InAu<sub>2</sub>Ag<sub>2</sub> (C2/m, No. 12) was studied in DFT-r2SCAN, where its formation energy per atom equals -0.13 eV/atom.

HgMnS<sub>4</sub>C<sub>4</sub>N<sub>4</sub> (I-4, No. 82) was studied in DFT-r2SCAN, where its magnitude of the S quadrupole coupling constant equals 32.4 MHz and its S NQR frequency ν<sub>NQR</sub> (highest line) equals 17.6 MHz.

Within DFT-r2SCAN, AlFeMnTi (F-43m, No. 216) (remark: metallic, and in good metals electrons carry most of the heat) is found to have a B/G ratio of 1.63, a longitudinal wave speed c<sub>L</sub> of 6.02 km/s, a transverse wave speed c<sub>T</sub> of 3.49 km/s, an average sound velocity of 3.88 km/s, a Θ<sub>D</sub> of 482 K and a lower limit of lattice thermal conductivity of 1.3 W m⁻¹ K⁻¹.

Within DFT-r2SCAN, Hf<sub>2</sub>ULi<sub>2</sub>S<sub>6</sub> (C2/m, No. 12) is found to have a cell volume per atom of 20.4 Å^3/atom.

Within DFT-r2SCAN, Nb2PtAu (Cmmm) is found to have a niobium 4d occupation number per atom of 4.3, an occupied Nb 4d band centre relative to E<sub>F</sub> of -2.46 eV, a platinum 5d occupation number per atom of 8.8, an occupied Pt 5d band centre relative to E<sub>F</sub> of -4.08 eV, a gold 5d occupation number per atom of 9.5 and an occupied Au 5d band centre relative to E<sub>F</sub> of -5.66 eV.

Ca3Ag4Ge4 (Immm) was studied in DFT-r2SCAN, where its formation energy per atom equals -0.41 eV/atom.

PtRh<sub>2</sub>Cr (P4/mmm, No. 123) was studied in DFT-r2SCAN (remark: metallic, and in good metals electrons carry most of the heat), where its B/G ratio equals 1.70, its longitudinal wave speed c<sub>L</sub> equals 5.56 km/s, its transverse wave speed c<sub>T</sub> equals 3.19 km/s, its average sound velocity equals 3.54 km/s, its Θ<sub>D</sub> equals 438 K and its lower limit of lattice thermal conductivity equals 1.1 W m⁻¹ K⁻¹.

Within r2SCAN+U+rVV10, MnTl<sub>2</sub>Br<sub>5</sub> (Cm, No. 8) is found to have a local magnetic moment on Mn of 3.98 μ_B.

LuNaTe<sub>2</sub> (R-3m, No. 166) was studied in r2SCAN+rVV10, where its effective mass of electrons equals 0.45 m₀.

Within DFT-r2SCAN, Ca2AgAu2 (P4/mbm) is found to have a real part of the dielectric constant at a wavelength of 633 nm of -14 and an imaginary part of the dielectric constant at a wavelength of 633 nm of 13.

Within r2SCAN+U+rVV10, RbCr2Cl6 (P-31m) is found to have an effective hole mass parallel to the ab plane of 19 m₀ and an effective mass of holes in the c direction of 20 m₀.

orthorhombic NdPdCd$_2$ (Cmcm) was studied in DFT-r2SCAN, where its shear modulus μ equals 30.5 GPa, its E-modulus equals 81.1 GPa, its Poisson's ratio equals 0.33, its density ρ equals 8.78 g/cm^3, its inverse volume compressibility equals 79.7 GPa and its universal anisotropy index (5G_V/G<sub>R</sub> + K<sub>V</sub>/K<sub>R</sub> − 6) equals 1.5.

Within r2SCAN+rVV10, C<sub>11</sub>H<sub>11</sub>ClN<sub>2</sub>O<sub>2</sub>S (P-1, No. 2) is found to have an effective mass of electrons of 8.20 m₀.

Pt<sub>5</sub>MgSb (P4/mmm, No. 123) was studied in DFT-r2SCAN, where its nearest-neighbour bond length d(Pt–Sb) equals 2.69 Å, its nearest-neighbour bond length d(Mg–Pt) equals 2.79 Å and its closest Pt–Pt contact distance equals 2.79 Å.

Within r2SCAN+U, MoTl<sub>3</sub>F<sub>7</sub> (Cm, No. 8) is found to have a V<sub>zz</sub> at the Mo nucleus of -13.5 ×10²¹ V/m², a η<sub>Q</sub>(Mo) of 0.06, a magnitude of the Mo quadrupole coupling constant of 7.16 MHz and a Mo NQR frequency ν<sub>NQR</sub> (highest line) of 2.15 MHz.

IrWNb<sub>14</sub> (Cmmm, No. 65) was studied in DFT-r2SCAN, where its mean atoms-in-molecules (AIM) charge on Nb equals 0.19 e, its mean atoms-in-molecules (AIM) charge on W equals -0.81 e and its mean atoms-in-molecules (AIM) charge on Ir equals -1.89 e.

Within DFT-r2SCAN, MgCoIrSn (F-43m) is found to have a PDOS(E<sub>F</sub>) of cobalt 3d orbitals per eV per atom of Co of 0.29, a PDOS(E<sub>F</sub>) of iridium 5d orbitals per eV per atom of Ir of 0.28, a PDOS(E<sub>F</sub>) of tin 5s orbitals per eV per atom of Sn of 0.026 and a PDOS(E<sub>F</sub>) of tin 5p orbitals per eV per atom of Sn of 0.21.

CdPt<sub>2</sub>Sr<sub>2</sub> (Immm, No. 71) was studied in DFT-r2SCAN, where its PDOS(E<sub>F</sub>) of strontium 4d orbitals per eV per atom of Sr equals 0.44, its PDOS(E<sub>F</sub>) of platinum 5d orbitals per eV per atom of Pt equals 0.20 and its PDOS(E<sub>F</sub>) of cadmium 4d orbitals per eV per atom of Cd equals 0.011.

Within r2SCAN shifted to the HSE06 gap with spin–orbit coupling, Bi<sub>2</sub>CaSe<sub>4</sub> (R-3m, No. 166) is found to have a n(E ⊥ c) at 589 nm of 4.00 and a real part of the refractive index for E ∥ c at 589 nm of 3.96.

Within r2SCAN+U, CeLiO<sub>2</sub> (P2<sub>1</sub>/c, No. 14) is found to have a magnetic moment per atom of 0.25 μB per atom.

Within DFT-r2SCAN, Co4ZnGe6 (I-42m) is found to have a shear modulus μ of 75.0 GPa, an E-modulus of 192 GPa, a Poisson's ratio of 0.28, a density ρ of 7.73 g/cm^3, an inverse volume compressibility of 145 GPa and a universal anisotropy index (5G_V/G<sub>R</sub> + K<sub>V</sub>/K<sub>R</sub> − 6) of 0.35.

Within DFT-r2SCAN, ZnAuPdMg (Pmmm, No. 47) is found to have an Im ε<sub>inter</sub> at ħω = 3 eV of 6.2 and an Im ε<sub>inter</sub> at ħω = 5 eV of 4.2.

Within DFT-r2SCAN, Al<sub>8</sub>MgLa<sub>3</sub> (R3m, No. 160) is found to have a σ<sub>abs</sub>/V for a small spherical nanoparticle in water at λ = 400–700 nm of 11 μm²/μm³ and a σ<sub>abs</sub>/V for a small spherical nanoparticle in water at λ = 700–1350 nm of 3.5 μm²/μm³.

Hg3SiO2F6 (P-3m1) was studied in r2SCAN+rVV10, where its formation energy relative to the convex hull equals 0.0 meV atom⁻¹, its energy of cohesion equals 3.57 eV/atom, its density ρ equals 7.09 g/cm^3 and its formation energy with SOC equals -2.062 eV/atom.

Ti3FeCo2 (P4/mmm) was studied in DFT-r2SCAN (remark: metallic, and in good metals electrons carry most of the heat), where its B/G ratio equals 1.69, its longitudinal wave speed c<sub>L</sub> equals 6.36 km/s, its transverse wave speed c<sub>T</sub> equals 3.66 km/s, its average sound velocity equals 4.06 km/s, its Θ<sub>D</sub> equals 510 K and its lower limit of lattice thermal conductivity equals 1.4 W m⁻¹ K⁻¹.

Within r2SCAN+U, ZnScCrO4 (Imma) is found to have a Néel point of 23 K, a mean-field transition temperature T<sub>MF</sub> of 61 K, a paramagnetic Curie–Weiss temperature of -70 K, a spin wave (SW) bandwidth W<sub>SW</sub> of 11 meV and a maximum magnon velocity v<sub>max</sub> of 4.8 km/s.

Within DFT-r2SCAN, RuMnTa<sub>2</sub> (P4/mmm, No. 123) is found to have an electronic density of states N(E<sub>F</sub>) with SO coupling of 0.68 per eV per atom and a cohesive energy including spin-orbit coupling of 6.33 eV/atom.

Within DFT-r2SCAN, Sc<sub>8</sub>CN<sub>3</sub>S<sub>4</sub> (R-3m, No. 166) is found to have a scandium 3d occupation number per atom of 1.6, an occupied Sc 3d band centre relative to E<sub>F</sub> of -3.58 eV, a carbon 2p occupation number per atom of 3.5, an occupied C 2p band centre relative to E<sub>F</sub> of -2.70 eV, a nitrogen 2p occupation number per atom of 4.3 and an occupied N 2p band centre relative to E<sub>F</sub> of -4.17 eV.

CrWHf (Imma, No. 74) was studied in DFT-r2SCAN, where its magnitude of the spin contribution to the chromium magnetic moment in the presence of SOC equals 1.14 μ_B.

PuK<sub>3</sub>Rb<sub>3</sub>I<sub>8</sub> (R-3m, No. 166) was studied in r2SCAN+U, where its average atomic basin volume of rubidium from Bader analysis equals 31.0 Å3, its average atomic basin volume of potassium from Bader analysis equals 23.9 Å3, its average atomic basin volume of plutonium from Bader analysis equals 26.9 Å3 and its average atomic basin volume of iodine from Bader analysis equals 61.2 Å3.

Within r2SCAN+U+rVV10, Ag3CrCl8 (C222) is found to have a ρλ along the worst axis of 656 ×10⁻¹⁶ Ω m² and a spin polarization P of the electric current of 9 %.

Within DFT-r2SCAN, BaCuP2 (Cmcm) is found to have a ⟨ε<sub>2</sub>^inter⟩ (800–2500 nm) of 14.